Task: estimate the a collision-limit estimate on PBE0-D3(BJ) result for the gas-phase reaction [ZnCl(OtBu)]2 → 2 ZnCl(OtBu) (remark: not checked against measurements).
Answer: log10 of an upper bound on the high-pressure rate constant in s⁻¹ at 200 °C -2.1, log10 of an upper bound on the high-pressure rate constant in s⁻¹ at 300 °C 1.7 and log10 of an upper bound on the high-pressure rate constant in s⁻¹ at 400 °C 4.3

Task: estimate the LC-ωPBE-D3(BJ)/SMD//B3LYP-D4 result for Ge-H bond scission by HF in GeH$_{2}$(GeH$_{3}$)-H (a Ge model cluster) in water (adduct-free direct pathway, 1 M etchant, 3 added explicit waters) (remark: this method missed its lab check; ωB97M-V's barriers for Ge and SiGe are far above those from measured etch rates).
Answer: ΔG‡ at 25 °C (maximum rise in G from the reactants or any prior minimum) 147.2 kJ mol⁻¹ and log10 of the Eyring rate constant per bond (s⁻¹) at 25 °C and 1 M etchant -13.0

Q: What does DFT-r2SCAN give for polar orthorhombic (Pca21) ZrO$_{2}$ with Y on 6.25% of the cation sites and F on 3.12% of the anion sites (σ = 0, Zr$_{30}$Y$_{2}$O$_{62}$F$_{2}$ SQS (one configuration), monodomain, direction 1 = longest axis, direction 3 = +P defined from the fluorite structure) (remark: not checked against measurements)?
A: The d33 piezoelectric coefficient is -1.8 pm/V, the d31 piezoelectric coefficient is -3.6 pm/V, the d32 piezoelectric coefficient is -2.9 pm/V, the d15 piezoelectric coefficient is -3.8 pm/V, the d24 piezoelectric coefficient is 8.5 pm/V and the effective thin-film piezoelectric constant d33,f, clamped in plane, along c is -3.75 pm/V.

Q: What does ωB97M-V/C-PCM//B3LYP-D4 give for the breaking of the Si-Sn bond in a cluster model of SiGeSn, SiF$_{3}$-SnH$_{3}$, on reaction with OH⁻ in the aqueous phase (3 added explicit waters, c(etchant) = 1 mol/L, along the associative path) (remark: this method missed its lab check; in ωB97M-V/SMD it lies below a neighboring minimum, so is no barrier from that side)?
A: The fourth transition-state free energy with respect to infinitely separated reactants (hydrogen transfer, 25 °C) is -85.9 kJ mol⁻¹.

Task: estimate the HSE06 on r2SCAN geometries result for an O vacancy holding one H (charge 0; as H on metal; the missing O was bonded to 2 Ga and 2 Zn; nearest metals Ga at 1.9 Å, Zn at 2.1 Å, Ga at 2.1 Å, Zn at 3.2 Å and Ga at 3.2 Å) in amorphous GaZnO_x (Ga/Zn = 2/1) (remark: not checked against measurements; a learned potential made the glass; this form is never the stable one in HSE06).
Answer: standard deviation of the full EPR spectrum due to In, Ga and H hyperfine splittings 95.4 mT, RMS field spread σ$_{B}$ of the whole In, Ga and H EPR hyperfine pattern about its center of gravity (largest single-nucleus contribution excluded) 3.2 mT and spin-density participation ratio normalised to a cell of about 170 atoms 0.029

Q: What does a mean-field microkinetic model on optB88-vdW//rev-vdW-DF2 (worse than guessing on published processes) give for ruthenium deposition on Ru(0001) by thermal ALD cycles of a Ru(butadiene)(PhEt) dose, exposure to NH$_{3}$ and a final H$_{2}$ step (doses: 10 Pa for 2 s then 100 Pa for 10 s then 100 Pa for 10 s, with 5 s purges, PhEt: ethylbenzene) (remark: this model missed its lab check; the precursor already loosens a ligand as it lands; the model has no sink for the precursor's carbon, so any that stays limits growth; no growth of Ru, with solid C favoured; that may be false, as this functional puts deposition too far uphill)?
A: The net growth per cycle (GPC) of Ru at 200 °C is 0.00 atoms/nm².

Task: estimate the PBEsol ΔSCF on r2SCAN+rVV10 geometries result for an S atom (in SH; bonded to H, and to Si and Ti of the surface) of reacted H2S (split into SH (on Si and Ti) and H (on Si and Ti)) on pristine (001) facet of C54-type TiSi$_{2}$ (at a coverage of 0.64/nm²) (remark: not checked against measurements; the thin slab distorts; the surface is metastable, as it has a lower form; other products may be lower).
Answer: XPS chemical shift of S 2p3/2 vs. S bonded to 2 H in H$_{2}$S(g) (adsorbate-free surface work function added) -3.81 eV

Task: estimate the r2SCAN+rVV10//rev-vdW-DF2 result for RhCp(CO)2 adsorbed on Si-terminated MnP-type RhSi(011) (axes b < a < c) (remark: the same calculation in rev-vdW-DF2 missed its lab check on binding energies; some starts fell apart, so it may be short-lived).
Answer: ΔG$_{ads}$ (harmonic approximation, 200 °C, 10 Pa) -0.79 eV, ΔG$_{ads}$ (harmonic approximation, 300 °C, 10 Pa) -0.50 eV and ΔG$_{ads}$ (harmonic approximation, 400 °C, 10 Pa) -0.21 eV

Q: What does ωB97M-V/C-PCM//B3LYP-D4 give for the Si(GeH$_{3}$)$_{2}$F-GeH$_{3}$ + H$_{2}$O$_{2}$ reaction in water (Si–Ge bond oxidation, cluster model of SiGe) (microsolvated by 3 additional H2O, c(etchant) = 1 mol/L, oxidation in multiple steps) (remark: this method missed its lab check)?
A: The complexation free energy at 25 °C (reactant complex minus separated reactants) is 25.5 kJ mol⁻¹, the Gibbs free energy of the intermediate (adduct) relative to the separated reactants at 25 °C is 63.7 kJ mol⁻¹, the G$_{rel}$ of TS2 (Ge–O formation, Si–Ge and O–O scission, 25 °C, zero at isolated reactants) is 84.5 kJ mol⁻¹ and the product-complex free energy at 25 °C, referenced to the free reactants is -409.6 kJ mol⁻¹.

Task: estimate the LAK on r2SCAN geometries result for an O atom (of a hydroxyl; neighbours In at 2.05 Å (which has 5 O), In at 2.15 Å (6 O); H at 0.999 Å; 1.0 Å from the defect) at an O vacancy holding two H (charge +2; as one H on metal and a hydroxyl; the missing O was bonded to 3 In and 1 Zn; nearest metals Zn at 1.7 Å, In at 2.2 Å, In at 2.3 Å, In at 2.5 Å and Zn at 3.0 Å) in InGaZnO$_{4}$ in the amorphous phase (remark: such values missed their lab check; a learned potential made the glass).
Answer: ¹⁷O quadrupolar coupling constant C_Q 5.50 MHz and EFG asymmetry parameter η 0.52

Q: What does r2SCAN + a Boltzmann size-effect model give for Pd$_{2}$CaP$_{2}$ in I4/mmm (single-crystalline, (001) top surface, I ∥ [100], specularity parameter p = 0 at all surfaces) (remark: not checked against measurements; its bulk resistivity comes from a calculation that missed its lab check)?
A: The electrical resistivity at T = 295 K for a square cross-section interconnect line with 5 nm width is 66.1 μΩ cm, the electrical resistivity at T = 295 K for a square cross-section interconnect line with 10 nm width is 48.8 μΩ cm and the electrical resistivity at T = 295 K for a square cross-section interconnect line with 20 nm width is 39.7 μΩ cm.

Q: What does transition-state theory on HSE06-D3(BJ)//r2SCAN+rVV10 give for the reaction [C6H4N3]* + Ru(tmm)(CO)3 → [C6H4N3]Ru(tmm)(CO)2* + CO (Ru(tmm)(CO)3 = tricarbonyl(trimethylenemethane)ruthenium) at a full inhibitor layer of benzotriazole (bound by benzotriazole + OH* → C6H4N3* + H2O; 2.1 per nm²) on amorphous SiO$_{2}$ with 4.1×10¹⁴ OH/cm² (at a gas pressure of 10 Pa, in a 1.45 nm² simulation cell) (remark: not checked against measurements; from a constrained structure, not a true saddle; one patch of a glass that a learned potential made; the separated products may be too high; the slab has a lower form; the true top may be higher; with estimated vibrations)?
A: The log10 of net reaction events per site per second at 150 °C, disregarding competing reactions is -6.6, the log10 of net reaction events per site per second at 250 °C, disregarding competing reactions is -5.7 and the log10 of net reaction events per site per second at 350 °C, disregarding competing reactions is -5.1.